Simulation summary

Within isotropic Eliashberg theory in PBEsol, NiPd6Se4 (nickel palladium selenide) (P2_12_12, No. 18) is found to have an isotropic Migdal–Eliashberg critical temperature of 0.2 K.

Within isotropic Eliashberg theory in PBEsol, MnP-type CoP is found to have an isotropic Migdal–Eliashberg critical temperature of 0.0 K.